HSE06 on r²SCAN geometries gives a Ga atom (bonded to 4 O; 2.32 Å from the defect) at an O vacancy (charge +2; the missing O was bonded to 1 In and 2 Ga; nearest metals In at 2.0 Å, Ga at 2.3 Å, Ga at 2.5 Å, Ga at 3.5 Å and Ga at 3.7 Å) in amorphous 2:3:1 indium-gallium-zinc oxide (remark: such values missed their lab check; a learned potential made the glass; includes a lasting rearrangement of the glass) a C_Q (e²qQ/h) of ⁷¹Ga of 25.4 MHz. LAK on r²SCAN geometries gives a Ga atom (bonded to 4 O; 3.82 Å from the defect) at an O vacancy holding two H (charge 0; as two H on metals; the missing O was bonded to 2 Ga and 1 Zn; nearest metals Ga at 1.7 Å, Ga at 1.9 Å, Zn at 2.0 Å, Ga at 3.0 Å and Ga at 3.2 Å) in amorphous Ga-Zn-O with Ga:Zn = 5:1 (remark: such values missed their lab check; a learned potential made the glass) a C_Q (e²qQ/h) of ⁷¹Ga of -12.6 MHz. HSE06 on r²SCAN geometries predicts that a Ga atom (with a share of the trapped electrons; neighbours O at 1.88, 1.88 and 1.99 Å; nearest metal Zn at 2.50 Å; 2.54 Å from the defect) at interstitial H (charge -1; as a hydroxyl; nearest metals Zn at 2.3 Å, Zn at 2.4 Å, Zn at 2.5 Å, Ga at 2.5 Å and Zn at 2.7 Å) in amorphous Ga-Zn-O with Ga:Zn = 1:5 (remark: such values missed their lab check; a learned potential made the glass; metals trap two of the electrons, and in HSE06 such forms are almost never as stable as charge +1; includes a lasting rearrangement of the glass) has a C_Q (e²qQ/h) of ⁷¹Ga of -23.7 MHz and an electric field gradient asymmetry parameter of 0.52. HSE06 on r²SCAN geometries predicts that a Ga atom (bonded to 4 O at 1.78 to 1.91 Å) in amorphous In-Ga-O with In:Ga = 1:5 (defect-free, quenched sample 3) (remark: such values missed their lab check; a learned potential made the glass) has a C_Q (e²qQ/h) of ⁷¹Ga of 22.0 MHz. HSE06 on r²SCAN geometries gives a Ga atom (bonded to 5 O at 1.83 to 2.20 Å) in amorphous 1:3:6 indium-gallium-zinc oxide (defect-free, quenched sample 5) (remark: such values missed their lab check; a learned potential made the glass) a C_Q (e²qQ/h) of ⁷¹Ga of 28.8 MHz. HSE06 on r²SCAN geometries predicts that a Ga atom (bonded to 4 O; 3.30 Å from the defect) at an O vacancy holding two H (charge +2; as one H on metal and a hydroxyl; the missing O was bonded to 2 In and 2 Zn; nearest metals In at 2.1 Å, In at 2.1 Å, Zn at 2.2 Å, Zn at 2.5 Å and Ga at 3.4 Å) in melt-quenched amorphous InGaZnO4 (quench rate 3 K/ps) (remark: such values missed their lab check; a learned potential made the glass) has a C_Q (e²qQ/h) of ⁷¹Ga of 12.0 MHz. r2SCAN gives a Ga atom (bonded to 4 O at 1.81 to 1.90 Å) (the lower in coupling of 2 such) in amorphous Ga-Zn-O with Ga:Zn = 2:1 (defect-free, quenched sample 4) (remark: such values missed their lab check; a learned potential made the glass) a C_Q (e²qQ/h) of ⁷¹Ga of -15.3 MHz and an electric field gradient asymmetry parameter of 0.72. HSE06 on r²SCAN geometries gives a Ga atom (bonded to 5 O; 3.83 Å from the defect) at an O vacancy (charge 0; the missing O was bonded to 1 In and 3 Ga; nearest metals Ga at 1.6 Å, Ga at 1.7 Å, Ga at 2.3 Å, In at 2.7 Å and Ga at 3.2 Å) in amorphous In-Ga oxide (In:Ga = 1:2) (remark: such values missed their lab check; a learned potential made the glass) a C_Q (e²qQ/h) of ⁷¹Ga of -20.3 MHz. r2SCAN gives a Ga atom (bonded to 4 O at 1.82 to 1.88 Å) in amorphous 3:2:1 indium-gallium-zinc oxide (defect-free, quenched sample 8) (remark: such values missed their lab check; a learned potential made the glass; the sign means little, as η is near 1) a C_Q (e²qQ/h) of ⁷¹Ga of 14.8 MHz and an electric field gradient asymmetry parameter of 0.93. LAK on r²SCAN geometries gives a Ga atom (bonded to 4 O; 3.71 Å from the defect) at interstitial H (charge +1; as a hydroxyl; nearest metals Ga at 2.4 Å, Ga at 2.4 Å, Ga at 2.6 Å, Ga at 2.7 Å and Ga at 3.4 Å) in Ga2O3 in the amorphous phase (remark: such values missed their lab check; a learned potential made the glass) a C_Q (e²qQ/h) of ⁷¹Ga of 10.9 MHz. HSE06 on r²SCAN geometries predicts that a Ga atom (bonded to 5 O at 1.85 to 2.14 Å) in amorphous 1:2:1 indium-gallium-zinc oxide (defect-free, quenched sample 6) (remark: such values missed their lab check; a learned potential made the glass) has a C_Q (e²qQ/h) of ⁷¹Ga of 17.7 MHz. r2SCAN gives a Ga atom (bonded to 4 O at 1.80 to 1.84 Å) in amorphous 1:4:1 indium-gallium-zinc oxide (defect-free, quenched sample 4) (remark: such values missed their lab check; a learned potential made the glass) a C_Q (e²qQ/h) of ⁷¹Ga of 12.3 MHz and an electric field gradient asymmetry parameter of 0.58. r2SCAN predicts that a Ga atom (bonded to 5 O; 2.62 Å from the defect) at interstitial H (charge -1; as H on metal; nearest metals In at 1.9 Å, In at 1.9 Å, Ga at 2.6 Å, In at 3.2 Å and Ga at 3.3 Å) in amorphous In-Ga-O with In:Ga = 2:1 (remark: such values missed their lab check; a learned potential made the glass; usually not the lowest form at this charge; includes a lasting rearrangement of the glass) has a C_Q (e²qQ/h) of ⁷¹Ga of -19.1 MHz and an electric field gradient asymmetry parameter of 0.40. r2SCAN predicts that a Ga atom (with a share of the trapped electrons; neighbours O at 1.82, 1.87 and 1.99 Å; nearest metal Zn at 2.62 Å; 1.5 Å from the defect) at an O vacancy with one H 2.2 Å away (charge -1; as H on metal; the missing O was bonded to 1 Ga and 3 Zn; the metals nearest to the vacant site are Ga at 1.5 Å, Zn at 1.7 Å, Zn at 1.8 Å, Zn at 2.0 Å and Ga at 3.3 Å) in amorphous Ga-Zn-O with Ga:Zn = 1:1 (remark: such values missed their lab check; a learned potential made the glass; metals trap two of the electrons) has a C_Q (e²qQ/h) of ⁷¹Ga of 25.8 MHz and an electric field gradient asymmetry parameter of 0.29. LAK on r²SCAN geometries predicts that a Ga atom (bonded to 5 O; 3.73 Å from the defect) at interstitial H (charge -1; as a hydroxyl; nearest metals Zn at 2.4 Å, In at 2.7 Å, In at 3.1 Å, Ga at 3.1 Å and Ga at 3.2 Å) in amorphous 4:1:1 indium-gallium-zinc oxide (remark: such values missed their lab check; a learned potential made the glass; it may ionize in a larger cell; metals trap two of the electrons, and in HSE06 such forms are almost never as stable as charge +1; includes a lasting rearrangement of the glass) has a C_Q (e²qQ/h) of ⁷¹Ga of -18.3 MHz. r2SCAN predicts that a Ga atom (bonded to 4 O at 1.83 to 1.87 Å) in amorphous 5:1:6 indium-gallium-zinc oxide (defect-free, quenched sample 5) (remark: such values missed their lab check; a learned potential made the glass) has a C_Q (e²qQ/h) of ⁷¹Ga of 6.0 MHz and an electric field gradient asymmetry parameter of 0.14. HSE06 on r²SCAN geometries predicts that a Ga atom (bonded to 5 O; 3.85 Å from the defect) at an O vacancy (charge +2; the missing O was bonded to 2 In and 1 Zn; nearest metals In at 2.3 Å, Zn at 2.6 Å, Zn at 2.8 Å, In at 2.9 Å and Zn at 3.2 Å) in amorphous 2:1:2 indium-gallium-zinc oxide (remark: such values missed their lab check; a learned potential made the glass) has a C_Q (e²qQ/h) of ⁷¹Ga of -19.1 MHz. HSE06 on r²SCAN geometries predicts that a Ga atom (bonded to 4 O; 3.09 Å from the defect) at an O vacancy with one H 2.4 Å away (charge -1; as H on metal; the missing O was bonded to 1 Ga and 3 Zn; the metals nearest to the vacant site are Zn at 1.6 Å, Ga at 1.8 Å, Zn at 2.0 Å, Zn at 2.5 Å and Zn at 3.5 Å) in amorphous Ga-Zn oxide (Ga:Zn = 1:2) (remark: such values missed their lab check; a learned potential made the glass; metals trap two of the electrons, and in HSE06 such forms are almost never as stable as charge +1) has a C_Q (e²qQ/h) of ⁷¹Ga of 18.6 MHz. HSE06 on r²SCAN geometries predicts that a Ga atom (bonded to 5 O; 3.37 Å from the defect) at an O vacancy holding one H (charge +1; as H on metal; the missing O was bonded to 2 In and 2 Ga; nearest metals Ga at 1.6 Å, In at 2.2 Å, In at 2.3 Å, Ga at 2.6 Å and Ga at 3.6 Å) in amorphous In-Ga oxide (In:Ga = 1:1) (remark: such values missed their lab check; a learned potential made the glass) has a C_Q (e²qQ/h) of ⁷¹Ga of -18.6 MHz. LAK on r²SCAN geometries predicts that a Ga atom (bonded to 6 O; to 5 O without the defect; 2.66 Å from the defect) at interstitial H (charge -1; as a hydroxyl; nearest metals Ga at 2.7 Å, Ga at 2.7 Å, In at 2.8 Å, In at 2.8 Å and Ga at 3.2 Å) in amorphous In-Ga oxide (In:Ga = 3:1) (remark: such values missed their lab check; a learned potential made the glass; metals trap two of the electrons, and in HSE06 such forms are almost never as stable as charge +1; includes a lasting rearrangement of the glass) has a C_Q (e²qQ/h) of ⁷¹Ga of -23.0 MHz. HSE06 on r²SCAN geometries predicts that a Ga atom (bonded to 4 O at 1.83 to 1.99 Å) in amorphous 3:1:1 indium-gallium-zinc oxide (defect-free, quenched sample 7) (remark: such values missed their lab check; a learned potential made the glass) has a C_Q (e²qQ/h) of ⁷¹Ga of 21.2 MHz.